Q: What does optB88-vdW//rev-vdW-DF2 give for Al(CH3)2Cl on Al-terminated Al3Ta(110) with 17.9 Ta atoms per nm² preadsorbed (1.4 nm² cell) (remark: the same calculation in rev-vdW-DF2 missed its lab check on clean surfaces; a bond is so stretched that an adsorbate may be little more than its pieces; an adsorbed state may be short-lived; it may split as it lands)?
A: The adsorption energy (negative if bound) is -3.40 eV and the change in adsorption energy from the clean surface (positive if weaker) is -1.92 eV.

Q: What does r2SCAN+rVV10 give for NF3 adsorbed on amorphous HfO2 (F: 6.7 nm⁻²) (coverage 0.84 per nm², intact) (remark: not checked against measurements; one small patch, and a learned potential made the glass; the surface is metastable, as it has a lower form; at best metastable, as a reacted form is lower in r2SCAN+rVV10)?
A: The adsorption energy (negative if bound) is -0.53 eV.

Task: estimate the ωB97M-V//r2SCAN+rVV10 result for WCl5 adsorbed on bare hexagonal La2O3(0001) (coverage 0.83 per nm², intact) (remark: not checked against measurements).
Answer: adsorption energy (negative if bound) -3.91 eV

Q: What does r2SCAN+rVV10 give for WF6 on fluorinated MgO(111) exposing 13.1 bridging F per 100 Å² (coverage 1.09 per nm², intact) (remark: not checked against measurements)?
A: The adsorption energy (negative if bound) is -0.29 eV.

Q: What does RPBE//rev-vdW-DF2 give for CH3CH2OH on Ir(111) with 2.9 preadsorbed CH2CHCH2 per nm² (1.03 nm² cell) (remark: the same calculation in rev-vdW-DF2 missed its lab check on clean surfaces)?
A: The adsorption energy (negative if bound) is 0.37 eV.

Task: estimate the RPBE//rev-vdW-DF2 result for SiH2Cl2 adsorbed on Si-terminated tetragonal WSi2(112) precovered with 14.5 O per nm² (1.24 nm² cell) (remark: the same calculation in rev-vdW-DF2 missed its lab check on clean surfaces; the surface itself rearranges; it may split as it lands; the layer has a lower arrangement that the search missed; may include a further rebuilding of the surface).
Answer: adsorption energy (negative if bound) 0.32 eV and change in adsorption energy from the clean surface (positive if weaker) 0.14 eV

Task: estimate the r2SCAN+rVV10//rev-vdW-DF2 result for RhCl3 adsorbed on Rh(100) (remark: the same calculation in rev-vdW-DF2 missed its lab check; a pose with a barely broken bond is lower; some starts fell apart, so it may be short-lived).
Answer: adsorption energy (negative if bound) -5.62 eV and formation energy (against Rh(s), HCl(g) and H2(g)) -3.01 eV

Q: What does r2SCAN+rVV10//rev-vdW-DF2 give for CH2CHCH2-precovered (5.2 nm⁻²), Si-terminated NiSi2(111) with adsorbed SiHCl3 (1.15 nm² cell) (remark: the same calculation in rev-vdW-DF2 missed its lab check on clean surfaces; the surface itself rearranges; the layer has a lower arrangement that the search missed; the search may have missed a lower arrangement of the layer)?
A: The adsorption energy (negative if bound) is -0.55 eV and the change in adsorption energy from the clean surface (positive if weaker) is -0.14 eV.

Task: estimate the rev-vdW-DF2 result for CH2CHCCH on the Si/Ti-terminated (0001) surface of Ti5Si3 (remark: this method missed its lab check; the program warned about an electronic state).
Answer: adsorption energy (negative if bound) -4.69 eV and formation energy (against CH4(g) and H2(g)) 2.21 eV

Q: What does RPBE//rev-vdW-DF2 give for AlH(CH3)Cl adsorbed on Al/Ru-terminated RuAl(110) (remark: the same calculation in rev-vdW-DF2 missed its lab check)?
A: The adsorption energy (negative if bound) is -2.11 eV and the formation energy (against Al(s), CH4(g), HCl(g) and H2(g)) is -2.10 eV.

Task: estimate the vdW-DF2 result for aniline adsorbed on bare WC(0001), ending in W (coverage 1.14 per nm², intact) (remark: the same calculation in r2SCAN+rVV10 missed its lab check).
Answer: adsorption energy (negative if bound) -1.24 eV

Q: What does r2SCAN+rVV10 give for Si2H6 on a suspended single layer of WSe2 (coverage 0.66 per nm², intact) (remark: not checked against measurements)?
A: The adsorption energy (negative if bound) is -0.28 eV.

Q: What does optB88-vdW//rev-vdW-DF2 give for Cl on TaSi2(10-12), Si-terminated and precovered with 5.2 Cl adatoms/nm² (1.53 nm² cell) (remark: the same calculation in rev-vdW-DF2 missed its lab check on clean surfaces)?
A: The adsorption energy (negative if bound) is -3.56 eV and the change in adsorption energy from the clean surface (positive if weaker) is 0.01 eV.

Q: What does r2SCAN+rVV10 give for tBuNH2 adsorbed on Si(111), with one H on each top Si atom (coverage 0.87 per nm², intact) (remark: not checked against measurements)?
A: The adsorption energy (negative if bound) is -0.25 eV.

Task: estimate the rev-vdW-DF2 result for Ru(dmpd)2 adsorbed on Ru(0001) precovered with 5.0 O per nm² (1.59 nm² cell, dmpd: 2,4-dimethylpentadienyl) (remark: this method missed its lab check on clean surfaces).
Answer: adsorption energy (negative if bound) -1.28 eV and change in adsorption energy from the clean surface (positive if weaker) 0.17 eV

Task: estimate the rev-vdW-DF2//r2SCAN+rVV10 result for SiMe3Cl adsorbed on fluorinated α-Al2O3(0001), with 5.1 terminal F and 5.1 bridging F per nm² (coverage 0.73 per nm², intact) (remark: not checked against measurements).
Answer: adsorption energy (negative if bound) -0.71 eV

Task: estimate the rev-vdW-DF2 result for (CH3)2NNH2 on Mo(110) with 10.7 preadsorbed NH per nm² (1.12 nm² cell) (remark: this method missed its lab check on clean surfaces).
Answer: adsorption energy (negative if bound) -0.63 eV

Q: What does HSE06-D3//r2SCAN+rVV10 give for pyridine adsorbed on fluorinated rutile GeO2(110), with 5.6 terminal F and 5.6 bridging F per nm² (coverage 0.93 per nm², intact) (remark: not checked against measurements; the gap nearly closes, so it's sensitive to the cell and method; depends on the slab's thickness)?
A: The adsorption energy (negative if bound) is -0.54 eV.

Q: What does optB88-vdW//rev-vdW-DF2 give for atomic Cl on Co/Si-terminated CoSi(100) precovered with 1.9 cyclopentadienyl (Cp) groups per nm² (1.56 nm² cell) (remark: the same calculation in rev-vdW-DF2 missed its lab check on clean surfaces)?
A: The adsorption energy (negative if bound) is -3.53 eV.

Task: estimate the rev-vdW-DF2 result for a SiClI3 surface species on tetragonal MoSi2(110) with Mo and Si in the outermost layer (remark: this method missed its lab check).
Answer: adsorption energy (negative if bound) -3.15 eV and formation energy (against HCl(g), SiH4(g), HI(g) and H2(g)) -5.90 eV

Task: estimate the rev-vdW-DF2 result for SiF3CH3 adsorbed on a Si-terminated ZrSi2(021) slab (axes c < a < b) (remark: this method missed its lab check).
Answer: adsorption energy (negative if bound) -0.28 eV and formation energy (against CH4(g), SiH4(g), HF(g) and H2(g)) -4.15 eV

Q: What does vdW-DF2 give for Hacac (enol) on bare TaC(100) (coverage 0.78 per nm², intact) (remark: the same calculation in r2SCAN+rVV10 missed its lab check)?
A: The adsorption energy (negative if bound) is -1.34 eV.

Task: estimate the r2SCAN+rVV10//rev-vdW-DF2 result for Cu(P(CH3)3)(acac) adsorbed on Al-terminated θ-CuAl2(001) precovered with 5.5 CH3 per nm² (1.83 nm² cell, acac: acetylacetonate) (remark: the same calculation in rev-vdW-DF2 missed its lab check on clean surfaces; the surface itself rearranges; the layer rearranges into a higher form than its reference, and a lower one may exist; it may split as it lands).
Answer: adsorption energy (negative if bound) -3.32 eV

Q: What does ωB97M-V//r2SCAN+rVV10 give for BCl3 adsorbed on GaN(0001), with three F for every four top Ga atoms (coverage 0.95 per nm², intact) (remark: not checked against measurements; the slab has an unscreened polarization field; a bond of the surface opens)?
A: The adsorption energy (negative if bound) is -1.95 eV.